crystal; case; method; remark; result
shorted capacitor of polar (Pca21) Hf0.5Zr0.5O2 (001) on Ti-ended TiN(111) and under Pd(111); 8 cation planes thick, ordered alloy, rock-salt TiN and fcc Pd strained to fit the film, abrupt single-domain model, polarization counted from cubic fluorite, polarized toward the top interface, at the interface that the polarization points away from; r2SCAN+rVV10; "not checked against measurements; the top electrode is strained by up to 5.4%"; "areal number density of film O to electrode Ti contacts 22.7 per nm²; smallest interatomic separation between film-side O and electrode-side Ti 2.06 angstrom; average length of interfacial contacts between O atoms of the film and Ti atoms of the electrode 2.14 angstrom; areal number density of film Zr to electrode Ti contacts 12.6 per nm²; smallest interatomic separation between film-side Zr and electrode-side Ti 2.98 angstrom; average length of interfacial contacts between Zr atoms of the film and Ti atoms of the electrode 3.46 angstrom"
TiN/o-HfO2/TiN stack in short circuit ((001)-oriented Pca2_1 film, Ti-terminated (111) electrodes); 8 cation planes thick, rock-salt TiN strained to fit the film, abrupt single-domain model, polarization counted from cubic fluorite, with 1/2 O removed for each outermost cation at its top interface, polarized away from the top interface, at the interface that the polarization points away from; r2SCAN+rVV10; not checked against measurements; "areal number density of film O to electrode Ti contacts 11.5 per nm²; smallest interatomic separation between film-side O and electrode-side Ti 2.05 angstrom; average length of interfacial contacts between O atoms of the film and Ti atoms of the electrode 2.16 angstrom; areal number density of film Hf to electrode Ti contacts 24.2 per nm²; smallest interatomic separation between film-side Hf and electrode-side Ti 2.93 angstrom; average length of interfacial contacts between Hf atoms of the film and Ti atoms of the electrode 3.30 angstrom"